Calculated properties

formula & theory & remark & formation energy referenced to gas-phase CH4, H2O and H2 [eV] \\
\hline
CCHCO(ads) on Ru(10-15) & RPBE//rev-vdW-DF2 & the same calculation in rev-vdW-DF2 missed its lab check & 4.39 \\